Computed values

Crystal & Symmetry & Case & Method & Result \\
\hline
rhombohedral Cd1 In1 O4 Sc1 & R3m, No. 160 & uniaxial [0001] strain of +3%, laterally clamped & PBE & mean distance to the nearest neighbour 2.159 Å; shortest distance from Cd to its first shell of neighbours 2.228 Å; longest distance from Cd to its first shell of neighbours 2.241 Å \\
Al1 As1 Cu1 I1 & - & isolated sheet, in-plane strain: +4.8%, biaxial & PBE & mean distance to the nearest neighbour 2.515 Å; height between the outermost atoms 3.882 Å; shortest distance from As to its first shell of neighbours 2.316 Å; longest distance from As to its first shell of neighbours 2.503 Å \\
V3BiSb & R-3m & +1% biaxial strain in the (0001) plane, other dimensions held & r2SCAN & mean distance to the nearest neighbour 2.685 Å; shortest distance from Sb to its first shell of neighbours 2.758 Å; longest distance from Sb to its first shell of neighbours 2.800 Å \\
Nb1 Pt1 S4 & - & isolated sheet, in-plane strain: +4.8%, biaxial & PBE & mean distance to the nearest neighbour 2.455 Å; height between the outermost atoms 2.648 Å; shortest distance from Nb to its first shell of neighbours 2.482 Å; longest distance from Nb to its first shell of neighbours 2.527 Å \\
monoclinic Cl3 Cs1 Sr1 & Cm, No. 8 & uniaxial [100] strain of +1.5%, laterally clamped & PBEsol & mean distance to the nearest neighbour 2.984 Å; shortest distance from Cs to its first shell of neighbours 3.644 Å \\
Cl3 I3 Pb1 Ti1 & - & isolated sheet, in-plane strain: -0.8%, biaxial & PBEsol & mean distance to the nearest neighbour 2.572 Å; height between the outermost atoms 2.994 Å; shortest distance from Cl to its first shell of neighbours 2.274 Å; longest distance from Cl to its first shell of neighbours 2.274 Å \\
trigonal La1 O3 Y1 & P3m1, No. 156 & uniaxial [0001] strain of +2%, laterally clamped & PBEsol & mean distance to the nearest neighbour 2.340 Å; shortest distance from Y to its first shell of neighbours 2.232 Å; longest distance from Y to its first shell of neighbours 2.572 Å \\
orthorhombic ordered Hf0.25Zr0.75O2 & Pmm2, No. 25 & +3% biaxial strain in (001), no Poisson relaxation & PBE & mean distance to the nearest neighbour 2.100 Å; shortest distance from Zr to its first shell of neighbours 2.098 Å; longest distance from Zr to its first shell of neighbours 2.110 Å \\
Sc3AlO6 & Pm & on the lattice of AlGa3O6 & PBEsol & mean distance to the nearest neighbour 1.882 Å; mean distance from the Sc site to its first shell of neighbours 2.020 Å \\
orthorhombic Al3 La2 O9 Y1 & Cmmm, No. 65 & +3.6% biaxial strain in (001), no Poisson relaxation & PBE & mean distance to the nearest neighbour 2.082 Å; shortest distance from La to its first shell of neighbours 2.732 Å; longest distance from La to its first shell of neighbours 2.852 Å \\
orthorhombic Cu1 S3 Sc1 Sr1 & Cmcm, No. 63 & cell parameters taken from SrLuCuS3 & PBEsol & mean distance to the nearest neighbour 2.468 Å; mean distance from the Sc site to its 6 nearest neighbours 2.630 Å \\
rhombohedral As1 Ga1 Se2 Te1 & R3m, No. 160 & cell parameters taken from InGaSe2Te & PBE+D3(BJ) & mean distance to the nearest neighbour 2.717 Å; mean distance from the As site to its 6 nearest neighbours 2.758 Å \\